S-on-O substitution near the interface between an amorphous HfO$_{2}$ overlayer and a WS$_{2}$ monolayer, 1.3 Å from interface 1 in a-HfO$_{2}$, coordinated by 3 Hf; r²SCAN+rVV10 (remark: one site in one model; a metastable level in HSE06; includes a wider rearrangement of the stack; the same calculation in HSE06 missed its lab check); (+2/+1) charge transition level above the VBM of monolayer WS$_{2}$ 0.69 eV